compound & space group & case & method & remark & result \\
\hline
zinc-blende SiGe & - & complex of B replacing Ge and a Ge-site vacancy (B$_{\mathrm{Ge}}$–V$_{\mathrm{Ge}}$), ordered-alloy cell, spin magnetization 0 μB with defect charge -1 and 1 μB with defect charge -2, defect charge -1 taken in a metastable atomic arrangement & HISS & the same atoms are lower as another defect; the spin is unsure; the pair isn't bound at some charges; such values missed their lab check & vertical emission energy if radiative (electron capture at charge -1) 0.35 eV; vertical photoionization energy (electron release from charge -2) 0.77 eV; vertical emission energy if radiative (hole capture at charge -2) 0.58 eV; vertical photoionization energy (hole release from charge -1) 1.00 eV \\
3C-gallium phosphide & - & P-site vacancy (V$_{\mathrm{P}}$), net magnetization 0 μB (q = +1), 1 μB (q = 0) & r2SCAN & one charge is never the lowest (negative U); such energies were too low in their lab check & vertical emission energy if radiative (electron capture at charge +1) 0.47 eV; vertical photoionization energy (electron release from charge 0) 1.29 eV; vertical emission energy if radiative (hole capture at charge 0) 0.56 eV; vertical photoionization energy (hole release from charge +1) 1.38 eV \\
monoclinic zirconia & P2$_{1}$/c & native Zr interstitial (Zr$_{\mathrm{i}}$), net magnetization 0 μB (q = +4), 1 μB (q = +3) & DD-r2SCAN & an unsure charge correction; the host also self-traps holes; such values missed their lab check & vertical emission energy if radiative (hole capture at charge +3) 2.42 eV; vertical photoionization energy (hole release from charge +4) 4.17 eV \\
HZO & Pc & Ag replacing Hf (Ag$_{\mathrm{Hf}}$), net magnetization 1 μB (q = 0), 0 μB (q = -1) & DD-r2SCAN & such values missed their lab check & vertical emission energy if radiative (electron capture at charge 0) 3.49 eV; vertical photoionization energy (electron release from charge -1) 5.81 eV \\
m-hafnium oxide & - & complex of Lu replacing Hf and an O-site vacancy (Lu$_{\mathrm{Hf}}$–V$_{\mathrm{O}}$), 3-fold Hf-coordinated O site, mean distance 2.08 Å, total magnetic moment 1 μB for q = 0 and 0 μB for q = -1 & HISS & such values missed their lab check & vertical emission energy if radiative (electron capture at charge 0) 0.39 eV; vertical photoionization energy (electron release from charge -1) 2.43 eV \\
β-silicon nitride & - & complex of Mg replacing Si and Si on the N site (Mg$_{\mathrm{Si}}$–Si$_{\mathrm{N}}$), N site with Si coordination number 3 and average bond distance 1.74 Å, supercell moment 0 μB for charge -1, 1 μB for charge -2, metastable atomic arrangement for charge -1 & HISS & such values missed their lab check & vertical emission energy if radiative (electron capture at charge -1) 0.60 eV; vertical photoionization energy (electron release from charge -2) 3.44 eV; vertical emission energy if radiative (hole capture at charge -2) 3.18 eV; vertical photoionization energy (hole release from charge -1) 6.02 eV \\
magnesium oxide & Fm-3m & Mn replacing Mg (Mn$_{\mathrm{Mg}}$), net magnetization 3 μB (q = +2), 4 μB (q = +1) & HSE06 & such energies were too low in their lab check & vertical emission energy if radiative (electron capture at charge +2) 3.21 eV; vertical photoionization energy (electron release from charge +1) 6.40 eV; vertical emission energy if radiative (hole capture at charge +1) 0.14 eV; vertical photoionization energy (hole release from charge +2) 3.33 eV \\
α-alumina & - & Pb replacing Al (Pb$_{\mathrm{Al}}$), net magnetization 0 μB (q = +1), 1 μB (q = 0) & HSE06 & such energies were too low in their lab check & vertical emission energy if radiative (electron capture at charge +1) 2.37 eV; vertical photoionization energy (electron release from charge 0) 5.42 eV; vertical emission energy if radiative (hole capture at charge 0) 2.70 eV; vertical photoionization energy (hole release from charge +1) 5.74 eV \\
antiferrodistortive strontium titanate & - & Hg replacing Ti (Hg$_{\mathrm{Ti}}$), total magnetic moment 1 μB for q = +1 and 0 μB for q = 0, metastable configuration at q = +1 & DD-r2SCAN & one charge is never the lowest (negative U); depends on the cell's size; may include a distortion of the host itself; such values missed their lab check & vertical emission energy if radiative (electron capture at charge +1) 1.37 eV; vertical photoionization energy (electron release from charge 0) 3.44 eV; vertical emission energy if radiative (hole capture at charge 0) 0.31 eV; vertical photoionization energy (hole release from charge +1) 2.38 eV \\
4H-SiC & P63mc & S on C's site next to a vacancy of C, on the hexagonal site of C and the hexagonal site of C, net spin 1 μB at charge +1 and 0 μB at charge 0 & HISS & such values missed their lab check & vertical emission energy if radiative (electron capture at charge +1) 1.07 eV; vertical photoionization energy (electron release from charge 0) 2.30 eV; vertical emission energy if radiative (hole capture at charge 0) 1.39 eV; vertical photoionization energy (hole release from charge +1) 2.61 eV \\
cubic boron arsenide & - & Ge replacing B (Ge$_{\mathrm{B}}$), net magnetization 0 μB (q = +1), 1 μB (q = 0) & HISS & such values missed their lab check & vertical emission energy if radiative (hole capture at charge 0) 2.13 eV \\
h-BN & P63/mmc & Mg on B's site, net spin 2 μB at charge +1 and 1 μB at charge 0 & HISS & it has rearranged away from the named sites; such values missed their lab check & vertical emission energy if radiative (electron capture at charge +1) 4.27 eV; vertical photoionization energy (electron release from charge 0) 5.63 eV; vertical emission energy if radiative (hole capture at charge 0) 0.63 eV; vertical photoionization energy (hole release from charge +1) 1.99 eV \\
wurtzite AlN & P63mc & Ge on Al's site next to a vacancy of N, net spin 0 μB at charge 0 and 1 μB at charge -1, in a metastable form at charge 0 & HSE06 & one charge is never the lowest (negative U); such energies were too low in their lab check & vertical emission energy if radiative (electron capture at charge 0) 0.11 eV; vertical photoionization energy (electron release from charge -1) 1.66 eV; vertical emission energy if radiative (hole capture at charge -1) 3.94 eV; vertical photoionization energy (hole release from charge 0) 5.48 eV \\
wurtzite zinc oxide & P6$_{3}$mc & complex of In replacing Zn and an O-site vacancy (In$_{\mathrm{Zn}}$–V$_{\mathrm{O}}$), total magnetic moment 0 μB for q = +3 and 1 μB for q = +2, metastable configuration at q = +3 & r2SCAN & one charge is never the lowest (negative U); the pair isn't bound at some charges; one charge would lose its carrier to a band; such energies were too low in their lab check & vertical emission energy if radiative (electron capture at charge +3) 0.59 eV; vertical photoionization energy (hole release from charge +3) 0.67 eV \\
cubic Y2O3 & Ia-3 & Cu on Y's site, on the Y site with 6 O neighbours at a mean 2.28 Å, net spin 1 μB at charge -1 and 0 μB at charge -2 & HISS & it has rearranged away from the named sites; the host also self-traps holes; such values missed their lab check & vertical emission energy if radiative (hole capture at charge -2) 2.41 eV; vertical photoionization energy (hole release from charge -1) 5.80 eV \\
wurtzite GaN & P63mc & Sc on Ga's site next to interstitial N, net spin 1 μB at charge +2 and 2 μB at charge +1 & DD-r2SCAN & such values missed their lab check & vertical emission energy if radiative (electron capture at charge +2) 1.44 eV; vertical photoionization energy (hole release from charge +2) 2.25 eV \\
monoclinic gallium oxide & - & complex of Hf replacing Ga and an O-site vacancy (Hf$_{\mathrm{Ga}}$–V$_{\mathrm{O}}$), on a 6-coordinated Ga (⟨Ga–O⟩ = 2.00 Å) and a 4-coordinated O (⟨O–Ga⟩ = 2.01 Å), M = 1 μB (q = +2) and 0 μB (q = +1), metastable structure at q = +2, +1 & r2SCAN & one charge is never the lowest (negative U); the pair isn't bound at some charges; such energies were too low in their lab check & vertical emission energy if radiative (electron capture at charge +2) 0.48 eV; vertical photoionization energy (electron release from charge +1) 2.70 eV \\
cubic indium oxide & - & Rh replacing In (Rh$_{\mathrm{In}}$), 6-fold O-coordinated In site, mean distance 2.18 Å, total magnetic moment 1 μB for q = +1 and 0 μB for q = 0 & HISS & such values missed their lab check & vertical emission energy if radiative (electron capture at charge +1) 1.08 eV; vertical photoionization energy (electron release from charge 0) 2.63 eV \\
diamond cubic silicon & - & Cd on a lattice site (Cd$_{\mathrm{Si}}$), net magnetization 2 μB (q = 0), 1 μB (q = -1) & r2SCAN & the spin is unsure; such energies were too low in their lab check & vertical emission energy if radiative (electron capture at charge 0) 0.38 eV; vertical photoionization energy (electron release from charge -1) 0.50 eV; vertical emission energy if radiative (hole capture at charge -1) 0.28 eV; vertical photoionization energy (hole release from charge 0) 0.40 eV \\
rutile titanium dioxide & P4$_{2}$/mnm & Re replacing Ti (Re$_{\mathrm{Ti}}$), total magnetic moment 2 μB for q = +1 and 3 μB for q = 0, metastable configuration at q = +1 & HISS & depends on the cell's size; the host also self-traps holes; such values missed their lab check & vertical emission energy if radiative (hole capture at charge 0) 1.70 eV; vertical photoionization energy (hole release from charge +1) 3.64 eV \\
cubic gallium arsenide & - & complex of Si replacing As and an As-site vacancy (Si$_{\mathrm{As}}$–V$_{\mathrm{As}}$), net magnetization 1 μB (q = +1), 0 μB (q = 0) & DD-r2SCAN & one charge is never the lowest (negative U); such values missed their lab check & vertical emission energy if radiative (electron capture at charge +1) 0.58 eV; vertical photoionization energy (hole release from charge +1) 0.77 eV \\
zinc-blende indium phosphide & - & As replacing In (As$_{\mathrm{In}}$), net magnetization 1 μB (q = +1), 0 μB (q = 0) & r2SCAN & such energies were too low in their lab check & vertical emission energy if radiative (electron capture at charge +1) 0.22 eV; vertical photoionization energy (electron release from charge 0) 0.56 eV; vertical emission energy if radiative (hole capture at charge 0) 0.47 eV; vertical photoionization energy (hole release from charge +1) 0.81 eV \\
alpha-germanium & - & complex of N on a lattice site and O at an interstitial site (N$_{\mathrm{Ge}}$–O$_{\mathrm{i}}$), net magnetization 0 μB (q = +1), 1 μB (q = 0) & HISS & such values missed their lab check & vertical emission energy if radiative (electron capture at charge +1) 0.39 eV; vertical photoionization energy (hole release from charge +1) 0.67 eV \\
low quartz (silica) & - & complex of Zr replacing Si and a native O interstitial (Zr$_{\mathrm{Si}}$–O$_{\mathrm{i}}$), total magnetic moment 1 μB for q = -1 and 0 μB for q = -2, metastable configuration at q = -1 & DD-r2SCAN & such values missed their lab check & vertical emission energy if radiative (electron capture at charge -1) 2.38 eV; vertical photoionization energy (electron release from charge -2) 6.63 eV; vertical emission energy if radiative (hole capture at charge -2) 3.95 eV; vertical photoionization energy (hole release from charge -1) 8.20 eV \\
IGZO & P2/m & complex of Mg replacing Zn and an In-site vacancy (Mg$_{\mathrm{Zn}}$–V$_{\mathrm{In}}$), cations ordered, In site, first shell of 6 O with mean distance 2.19 Å, m$_{tot}$ = 2 μB at q = -1 and 1 μB at q = -2 & HSE06 & the same atoms are lower as another defect; such energies were too low in their lab check & vertical emission energy if radiative (electron capture at charge -1) 0.55 eV; vertical photoionization energy (hole release from charge -1) 2.47 eV \\
diamond (carbon) & - & Li on a lattice site (Li$_{\mathrm{C}}$), net magnetization 2 μB (q = +1), 3 μB (q = 0) & HISS & the spin is unsure; such values missed their lab check & vertical emission energy if radiative (electron capture at charge +1) 4.52 eV; vertical photoionization energy (electron release from charge 0) 4.87 eV; vertical emission energy if radiative (hole capture at charge 0) 1.15 eV; vertical photoionization energy (hole release from charge +1) 1.50 eV \\
tetragonal germanium dioxide & - & Zn replacing Ge (Zn$_{\mathrm{Ge}}$), net magnetization 1 μB (q = -1), 0 μB (q = -2) & HISS & such values missed their lab check & vertical emission energy if radiative (electron capture at charge -1) 2.93 eV; vertical photoionization energy (electron release from charge -2) 4.53 eV; vertical emission energy if radiative (hole capture at charge -2) 0.51 eV; vertical photoionization energy (hole release from charge -1) 2.11 eV \\